Crystal & Space group & Case & Theory & Result \\
\hline
Ba2ThCu2S5 & C2/m & Mn substituting for Cu, 1 in 6 & DFT (r2SCAN) & net spin moment of the cell 4 μB; largest spin moment on one atom 3.959 μB \\
Ti2V4W3 & P-3m1 & (0001) surface, 8.0 Å film & DFT (r2SCAN) & work function 4.2 eV \\
In2Ga4PAs5 & Cm & - & r2SCAN+D3(BJ)-ATM & theoretical widest gap near the Fermi level 0.775 eV; theoretical gap between filled and empty levels 0.775 eV \\
TiCoAl5 & P4/mmm & - & WC & density of states within about 0.4 eV of the Fermi level 0.429 states/eV per atom \\